Relaxed structures from a DFT study of the Al vacancy at the perfect basal screw dislocation in AlN (P63mc)

They can include metastable forms and reference structures, such as a clean host or a free molecule. Learned potentials proposed many of the starting structures, and made any amorphous part.

The defect in the dipole's cell (Al287N288, net moment 1 μB), relaxed in r2SCAN:
575
Lattice="16.2484 -14.9327 1.5532 16.1962 14.9327 -1.5536 0 0 12.4276" pbc="T T T"
N 22.718 7.204 -0.61
Al 10.13 7.749 -0.65
Al 22.714 5.314 -0.514
N 11.927 7.172 -0.464
Al 20.925 7.786 -0.463
Al 11.926 10.236 -0.483
N 20.924 4.709 -0.37
Al 11.94 5.279 -0.41
N 17.327 7.18 -0.372
Al 15.532 7.767 -0.375
N 15.54 9.66 -0.375
N 20.934 9.68 -0.446
Al 17.332 10.256 -0.357
N 15.534 4.687 -0.3
Al 17.324 5.286 -0.307
N 17.338 12.15 -0.28
Al 15.548 12.741 -0.256
N 11.923 2.189 -0.184
N 17.311 2.199 -0.156
Al 15.522 2.791 -0.159
Al 20.912 2.808 -0.242
Al 17.329 0.3 0.031
N 15.549 -0.298 0.085
N 20.968 -0.281 0.087
Al 11.955 0.287 0.146
Al 22.773 0.325 0.118
Al 15.553 -2.197 0.239
N 3.778 2.204 0.19
Al 20.948 -2.186 0.29
Al 29.084 2.814 0.289
N 11.96 -2.804 0.358
N 10.2 -0.31 0.35
Al 22.746 -4.671 0.535
N 22.733 -2.761 0.456
Al 10.176 -2.195 0.513
Al 7.44 2.789 0.506
N 25.42 2.26 0.607
N 7.435 4.685 0.558
N 10.158 -5.27 0.663
Al 25.437 5.268 0.753
N 26.384 -5.293 0.855
Al 9.22 5.272 0.924
N 9.207 7.173 0.896
Al 23.638 7.78 0.92
Al 6.534 -4.662 0.956
N 6.525 -2.764 0.976
Al 26.355 -2.225 0.997
N 23.633 4.713 1.024
Al 23.673 2.804 1.08
N 20.02 7.193 1.103
Al 12.838 7.761 1.094
N 12.846 9.655 1.076
Al 20.027 10.261 1.125
N 28.166 -2.793 1.186
Al 4.736 -2.192 1.184
N 9.177 2.188 1.217
N 12.844 4.685 1.171
Al 14.635 5.279 1.238
Al 20.012 5.3 1.177
N 14.632 7.174 1.178
Al 18.225 7.774 1.175
N 18.234 9.667 1.188
Al 14.643 10.243 1.18
Al 6.488 0.328 1.311
N 19.982 2.206 1.332
N 18.222 4.698 1.254
N 14.656 12.133 1.276
Al 18.239 12.743 1.284
N 4.729 -0.296 1.384
N 14.621 2.193 1.412
Al 12.834 2.791 1.355
Al 18.201 2.802 1.376
N 31.828 -0.293 1.474
Al 1.154 0.307 1.483
Al 28.359 0.349 1.548
N 18.214 -0.298 1.604
Al 14.643 0.292 1.624
Al 19.98 0.311 1.562
N 14.67 -12.729 1.736
Al 18.246 -12.13 1.72
N 12.868 -0.306 1.715
N 14.654 -2.793 1.814
N 20.026 -2.796 1.836
Al 18.238 -2.198 1.777
N 23.697 -0.288 1.825
N 28.167 2.204 1.849
Al 4.684 2.809 1.782
N 18.253 -10.233 1.855
Al 14.666 -9.647 1.902
Al 20.046 -9.642 1.919
N 14.656 -7.754 1.938
Al 18.248 -7.165 1.921
N 18.246 -5.272 1.893
Al 14.654 -4.688 1.917
Al 20.041 -4.69 1.933
Al 12.863 -2.202 1.88
Al 9.223 0.274 1.896
N 6.44 2.182 1.934
N 12.874 -10.233 2.009
N 20.044 -7.75 1.986
Al 12.859 -7.172 2.038
N 12.862 -5.28 2.026
Al 23.644 -2.196 2.034
N 26.773 -0.543 2.011
N 23.641 -5.304 2.115
N 9.237 -2.777 2.116
Al 26.348 2.736 2.137
Al 6.501 5.265 2.102
Al 23.65 -7.194 2.181
Al 9.247 -4.677 2.228
N 9.231 -7.757 2.254
N 26.361 4.656 2.276
Al 25.432 -4.751 2.375
N 25.38 -2.888 2.431
N 7.451 -5.251 2.487
Al 7.457 -2.184 2.518
N 10.153 4.685 2.526
N 22.718 7.191 2.493
Al 10.131 7.758 2.464
Al 22.712 5.295 2.574
N 11.928 7.176 2.64
Al 20.926 7.78 2.643
Al 11.948 10.222 2.627
N 3.831 -2.777 2.737
N 7.506 -0.287 2.721
N 22.636 2.194 2.714
N 20.913 4.716 2.734
Al 11.94 5.281 2.696
N 17.328 7.18 2.736
Al 15.533 7.764 2.734
N 15.543 9.655 2.733
N 20.936 9.676 2.662
Al 17.334 10.253 2.75
Al 29.126 -2.193 2.777
Al 10.15 2.799 2.757
Al 20.875 2.826 2.847
N 15.533 4.687 2.807
Al 17.323 5.286 2.801
N 17.344 12.146 2.827
N 11.924 2.19 2.924
Al 15.52 2.79 2.949
Al 15.557 12.737 2.852
N 2.052 -0.291 3.009
N 29.249 -0.307 3.036
Al 3.826 0.315 2.988
N 17.308 2.197 2.954
Al 17.319 0.297 3.144
Al 22.504 0.316 3.103
Al 30.974 0.309 3.072
N 15.541 -0.3 3.196
N 20.81 -0.324 3.161
N 17.355 -12.727 3.257
Al 15.568 -12.13 3.3
N 17.34 -2.788 3.345
Al 15.547 -2.198 3.349
Al 11.956 0.288 3.254
N 3.783 2.205 3.299
N 15.564 -10.237 3.439
Al 17.356 -9.645 3.419
Al 17.346 -4.684 3.439
Al 20.912 -2.224 3.394
N 26.595 -0.521 3.44
Al 24.933 0.327 3.377
Al 29.063 2.783 3.418
N 20.951 -10.228 3.474
N 17.35 -7.752 3.472
Al 15.553 -7.169 3.49
N 15.554 -5.275 3.473
N 20.942 -5.279 3.511
N 11.959 -2.804 3.467
N 10.201 -0.309 3.458
Al 11.95 -9.671 3.597
N 11.944 -7.771 3.602
Al 20.949 -7.173 3.555
Al 11.955 -4.696 3.585
Al 22.736 -4.693 3.642
N 22.7 -2.803 3.565
Al 10.177 -2.194 3.621
Al 7.442 2.79 3.615
N 22.743 -7.772 3.72
N 25.338 2.148 3.748
N 7.438 4.686 3.667
Al 10.149 -7.175 3.782
N 10.158 -5.274 3.771
Al 25.431 5.248 3.846
N 26.388 -5.273 3.965
Al 26.378 -2.373 3.966
Al 9.223 5.275 4.032
N 9.212 7.174 4.004
Al 23.637 7.773 4.021
Al 6.535 -4.664 4.062
N 6.526 -2.766 4.084
N 23.623 4.696 4.121
Al 23.58 2.808 4.191
N 20.019 7.193 4.211
Al 12.84 7.756 4.204
N 12.852 9.643 4.185
Al 20.027 10.26 4.232
N 28.19 -2.811 4.282
Al 4.737 -2.194 4.293
N 9.178 2.187 4.324
N 12.844 4.687 4.279
Al 14.636 5.277 4.347
Al 20.01 5.302 4.287
N 14.634 7.171 4.287
Al 18.224 7.774 4.284
N 18.233 9.667 4.297
Al 14.644 10.241 4.288
Al 6.489 0.328 4.42
N 19.986 2.203 4.44
N 18.221 4.697 4.361
N 14.657 12.131 4.377
Al 18.237 12.742 4.393
N 4.731 -0.297 4.495
Al 28.21 0.246 4.541
N 14.622 2.194 4.522
Al 12.834 2.793 4.463
Al 18.201 2.8 4.486
N 23.626 -0.275 4.648
N 31.852 -0.301 4.591
Al 1.166 0.307 4.598
N 18.203 -0.299 4.726
Al 14.643 0.293 4.736
Al 19.965 0.308 4.694
N 14.67 -12.725 4.847
Al 18.251 -12.128 4.831
N 12.868 -0.305 4.824
N 14.652 -2.795 4.925
Al 18.231 -2.199 4.891
N 28.089 2.133 4.943
Al 4.687 2.811 4.891
N 18.256 -10.232 4.965
Al 14.657 -9.658 5.012
Al 20.047 -9.64 5.03
N 14.649 -7.763 5.046
Al 18.248 -7.164 5.031
N 18.245 -5.271 5.003
Al 14.651 -4.692 5.026
Al 20.039 -4.688 5.047
N 20.02 -2.793 4.959
Al 12.862 -2.201 4.988
Al 9.225 0.275 5.003
N 6.442 2.182 5.042
N 12.865 -10.262 5.127
N 20.044 -7.748 5.099
Al 12.851 -7.184 5.143
N 12.859 -5.289 5.132
Al 23.667 -2.183 5.088
N 23.667 -5.28 5.223
N 9.237 -2.777 5.223
Al 6.505 5.273 5.209
Al 23.662 -7.178 5.291
Al 9.246 -4.676 5.333
Al 26.303 2.705 5.292
N 9.23 -7.776 5.357
N 26.335 4.623 5.375
Al 25.454 -4.69 5.495
N 25.441 -2.779 5.511
N 7.452 -5.257 5.592
Al 7.457 -2.184 5.625
N 10.153 4.684 5.633
N 22.718 7.194 5.596
Al 10.129 7.771 5.571
Al 22.708 5.303 5.677
N 11.925 7.178 5.749
Al 20.925 7.783 5.749
Al 11.949 10.224 5.735
N 3.83 -2.779 5.845
N 7.507 -0.288 5.829
N 22.666 2.217 5.825
N 20.915 4.711 5.838
Al 11.939 5.283 5.805
N 17.328 7.179 5.844
Al 15.533 7.764 5.843
N 15.54 9.656 5.844
N 20.935 9.677 5.77
Al 29.117 -2.209 5.885
Al 10.15 2.799 5.865
N 15.535 4.686 5.916
Al 17.325 5.285 5.91
Al 17.33 10.256 5.858
N 17.334 12.151 5.934
N 11.925 2.191 6.032
Al 20.885 2.817 5.955
Al 15.542 12.738 5.957
N 2.052 -0.293 6.125
N 29.172 -0.321 6.054
Al 3.825 0.315 6.099
Al 22.67 0.332 6.141
Al 30.916 0.295 6.141
N 17.313 2.199 6.066
Al 15.523 2.791 6.059
N 20.915 -0.294 6.243
N 15.544 -0.299 6.308
Al 17.323 0.3 6.264
N 17.356 -12.727 6.366
Al 15.566 -12.132 6.41
Al 11.957 0.289 6.362
N 3.783 2.206 6.406
N 15.564 -10.24 6.548
Al 17.355 -9.645 6.528
Al 17.346 -4.683 6.549
N 17.34 -2.786 6.46
Al 15.548 -2.198 6.459
Al 20.948 -2.198 6.49
Al 29.032 2.769 6.509
N 20.956 -10.225 6.582
N 17.348 -7.751 6.581
Al 15.55 -7.172 6.596
N 15.554 -5.277 6.58
N 20.959 -5.268 6.617
N 11.959 -2.805 6.574
N 10.202 -0.309 6.565
Al 11.931 -9.682 6.699
N 11.934 -7.781 6.708
Al 20.956 -7.165 6.663
Al 11.953 -4.697 6.689
Al 22.752 -4.671 6.745
N 22.744 -2.77 6.652
Al 10.177 -2.193 6.727
Al 7.441 2.791 6.721
N 22.751 -7.761 6.827
N 7.438 4.687 6.773
Al 10.144 -7.177 6.885
N 10.157 -5.277 6.874
N 26.645 -0.428 7.046
N 25.33 2.259 6.977
Al 25.427 5.252 6.957
N 26.385 -5.26 7.072
Al 26.439 -2.227 7.119
Al 9.222 5.278 7.137
N 9.212 7.177 7.109
Al 23.638 7.774 7.127
Al 6.535 -4.666 7.167
N 6.525 -2.767 7.19
N 23.612 4.733 7.233
Al 25.191 0.459 7.283
Al 23.56 2.859 7.325
N 20.02 7.193 7.318
Al 12.839 7.756 7.314
N 12.849 9.639 7.298
Al 20.024 10.263 7.338
N 28.22 -2.838 7.391
Al 4.736 -2.194 7.4
N 9.177 2.186 7.431
N 12.845 4.688 7.386
Al 20.015 5.3 7.395
N 14.634 7.17 7.395
Al 18.225 7.775 7.391
N 18.231 9.669 7.404
Al 14.636 10.247 7.397
Al 6.488 0.329 7.528
N 20.005 2.206 7.55
N 18.227 4.695 7.469
Al 14.637 5.277 7.455
N 14.646 12.14 7.49
Al 18.229 12.743 7.499
N 4.73 -0.297 7.604
Al 28.21 0.266 7.647
N 14.624 2.195 7.63
Al 12.835 2.794 7.571
Al 18.215 2.797 7.595
N 31.802 -0.296 7.684
Al 1.135 0.304 7.698
N 18.247 -0.292 7.826
N 23.598 -0.272 7.778
Al 14.647 0.294 7.846
Al 20.032 0.308 7.79
N 14.642 -12.734 7.94
Al 18.25 -12.129 7.938
N 12.871 -0.305 7.932
N 14.653 -2.793 8.033
Al 18.251 -2.193 7.994
Al 4.686 2.81 7.997
N 18.258 -10.232 8.071
Al 14.648 -9.661 8.114
Al 20.049 -9.637 8.135
Al 18.252 -7.16 8.136
N 18.256 -5.265 8.108
Al 14.652 -4.689 8.131
N 20.046 -2.777 8.058
Al 12.863 -2.201 8.095
Al 9.224 0.274 8.109
N 6.441 2.182 8.148
N 28.109 2.179 8.068
N 12.853 -10.266 8.219
N 14.646 -7.764 8.152
N 20.047 -7.744 8.203
Al 12.85 -7.181 8.244
N 12.86 -5.286 8.235
Al 20.051 -4.676 8.152
Al 23.693 -2.182 8.209
N 23.677 -5.257 8.33
N 9.237 -2.776 8.328
Al 6.504 5.274 8.312
Al 23.668 -7.161 8.399
Al 9.245 -4.675 8.438
N 9.232 -7.773 8.46
Al 26.343 2.786 8.483
N 26.347 4.682 8.5
Al 25.472 -4.652 8.608
N 7.452 -5.257 8.698
N 25.468 -2.745 8.657
Al 7.456 -2.184 8.73
N 10.153 4.683 8.738
N 22.716 7.207 8.707
Al 10.127 7.77 8.676
Al 22.706 5.322 8.797
Al 11.939 10.233 8.839
N 7.507 -0.288 8.936
N 20.92 4.713 8.949
Al 11.938 5.283 8.912
N 11.923 7.178 8.858
Al 15.532 7.768 8.949
Al 20.923 7.787 8.857
N 20.933 9.68 8.875
N 3.824 -2.776 8.952
Al 29.098 -2.206 8.991
N 22.684 2.23 8.952
Al 10.149 2.799 8.97
N 15.537 4.686 9.023
Al 17.327 5.285 9.017
N 17.327 7.18 8.951
N 15.536 9.661 8.953
Al 17.328 10.257 8.966
N 17.328 12.153 9.044
N 11.923 2.189 9.137
Al 20.898 2.816 9.074
Al 15.534 12.74 9.067
N 2.035 -0.291 9.224
N 29.122 -0.307 9.2
Al 3.814 0.313 9.202
N 17.322 2.198 9.171
Al 15.529 2.789 9.166
Al 22.718 0.346 9.328
Al 30.887 0.295 9.255
N 15.561 -0.296 9.412
N 20.951 -0.283 9.368
Al 17.349 0.299 9.365
N 17.345 -12.729 9.465
Al 15.554 -12.138 9.505
Al 11.955 0.288 9.468
N 3.777 2.204 9.509
N 15.56 -10.242 9.647
Al 17.352 -9.645 9.63
N 17.351 -2.781 9.561
Al 15.557 -2.196 9.563
Al 20.961 -2.185 9.601
Al 29.065 2.8 9.609
N 20.956 -10.225 9.688
N 17.35 -7.75 9.683
Al 15.554 -7.168 9.697
N 15.559 -5.272 9.683
N 20.962 -5.262 9.723
Al 17.352 -4.678 9.652
N 11.959 -2.802 9.679
N 10.2 -0.31 9.671
Al 11.946 -9.661 9.804
N 11.941 -7.764 9.812
Al 20.957 -7.161 9.768
Al 11.955 -4.694 9.794
N 22.753 -2.761 9.766
Al 10.176 -2.194 9.834
Al 7.439 2.788 9.826
N 22.751 -7.758 9.928
Al 22.757 -4.664 9.854
N 7.436 4.683 9.877
Al 10.148 -7.167 9.988
N 10.158 -5.269 9.979
N 25.366 2.258 10.106
Al 25.431 5.303 10.068
N 26.382 -5.264 10.183
Al 9.219 5.273 10.241
N 9.207 7.17 10.212
Al 23.634 7.787 10.239
Al 6.534 -4.664 10.273
N 6.524 -2.765 10.295
Al 26.423 -2.172 10.314
N 23.626 4.749 10.344
Al 23.593 2.874 10.443
N 20.022 7.193 10.425
Al 12.837 7.762 10.419
N 12.843 9.651 10.408
Al 20.025 10.264 10.445
N 28.205 -2.827 10.503
Al 4.734 -2.193 10.504
N 9.176 2.187 10.537
N 12.844 4.685 10.491
Al 20.018 5.299 10.505
N 14.631 7.173 10.5
Al 18.226 7.775 10.497
N 18.232 9.669 10.509
Al 14.631 10.253 10.505
Al 6.486 0.328 10.633
N 18.229 4.695 10.577
Al 14.636 5.279 10.559
N 14.632 12.15 10.604
Al 18.233 12.744 10.604
N 26.613 -0.426 10.749
N 4.726 -0.296 10.706
N 14.622 2.193 10.733
N 20.011 2.207 10.663
Al 12.835 2.792 10.675
Al 18.22 2.796 10.703
N 31.791 -0.293 10.793
Al 1.13 0.304 10.803
Al 28.23 0.317 10.82
N 18.263 -0.288 10.938
Al 14.646 0.293 10.946
Al 20.058 0.311 10.91
N 14.655 -12.733 11.047
Al 18.244 -12.131 11.04
N 12.87 -0.305 11.036
N 23.612 -0.272 10.974
Al 25.232 0.597 10.975
N 14.655 -2.792 11.134
Al 18.255 -2.19 11.1
Al 4.682 2.808 11.102
N 18.254 -10.234 11.174
Al 14.662 -9.649 11.217
Al 20.046 -9.639 11.239
Al 18.252 -7.16 11.24
N 18.257 -5.264 11.213
Al 14.655 -4.686 11.235
N 20.05 -2.772 11.164
Al 12.864 -2.202 11.2
Al 9.222 0.274 11.216
N 28.155 2.234 11.169
N 12.872 -10.236 11.321
N 14.654 -7.754 11.256
N 20.046 -7.747 11.306
Al 12.859 -7.168 11.348
N 12.863 -5.277 11.339
Al 20.052 -4.673 11.257
Al 23.68 -2.177 11.336
N 6.439 2.182 11.254
N 23.666 -5.267 11.441
N 9.237 -2.777 11.435
Al 6.5 5.265 11.417
Al 23.661 -7.17 11.505
Al 9.246 -4.677 11.547
N 9.229 -7.737 11.565
Al 26.396 2.889 11.564
N 26.379 4.761 11.586
Al 25.46 -4.68 11.718
N 7.449 -5.247 11.807
N 25.434 -2.784 11.807
Al 7.456 -2.185 11.837
N 10.152 4.685 11.845
N 7.505 -0.288 12.041
N 3.826 -2.775 12.058
Al 29.081 -2.187 12.095
N 22.688 2.206 12.059
Al 10.149 2.798 12.077
N 2.041 -0.291 12.325
Al 3.818 0.314 12.306
N 29.136 -0.285 12.364
Al 30.915 0.302 12.381
N 17.347 -12.73 12.574
Al 15.56 -12.135 12.612
Al 17.354 -9.645 12.736
N 17.345 -2.786 12.661
N 15.562 -10.239 12.755
N 20.951 -10.229 12.793
N 17.351 -7.751 12.789
Al 15.555 -7.165 12.806
N 15.556 -5.272 12.79
N 20.955 -5.27 12.827
Al 17.349 -4.681 12.757
Al 11.973 -9.63 12.907
N 11.955 -7.741 12.918
Al 20.954 -7.168 12.872
Al 11.956 -4.697 12.903
N 22.744 -7.773 13.031
Al 10.152 -7.171 13.103
